Calculated properties

gaseous MoCl3(OMe)⁻ (quartet, anion of: trichloro(methoxo)molybdenum) was studied in ωB97X-D3(BJ), where its shortest central atom–ligand distance d(Mo–Cl) equals 2.328 Å, its longest center-to-ligand Mo–Cl distance equals 2.403 Å, its Mo-O internuclear distance equals 1.898 Å, its smallest Cl–Mo–Cl bond angle equals 98 degrees, its largest Cl–Mo–Cl bond angle equals 147 degrees and its smallest angle between Mo–Cl and Mo–O bonds at the same Mo atom equals 95 degrees. the Σ19 (116)[1-10] symmetric tilt grain boundary in CsCl-type IrAl was studied in PBEsol + Landauer transport (remark: the same calculation in r2SCAN missed its lab check on pure metals' clean boundaries), where its specific resistance equals 4.54 fΩ m², its 1 − T̄ (T̄ = mean electron transmission probability) equals 60.5 % and its Landauer conductance per unit cross-sectional area equals 0.1332 ×10¹⁵ S/m². individual Nb atom on a free-standing 1H-MoS2 membrane with a defect cut from its upper face by removing one Mo and three S atoms bonded to it was studied in r2SCAN+rVV10 (remark: not checked against measurements; leaving the opening costs more), where its through-sheet diffusion barrier from the deepest site equals 1.76 eV. The recoil ejection of Cl from the surface of HCl-treated Si(111) (starting termination of one H per top Si, uptake of 2.6 HCl per nm²) (outermost Cl coordinated to 1 Si of the surface, one run after a 3.997 eV kick straight out along the normal, lateral cell area 1.15 nm², 0 K) was studied in r2SCAN molecular dynamics, where its atomic-sphere magnetic moment of the Cl at t = 281.07 fs equals 0.10 Bohr magnetons.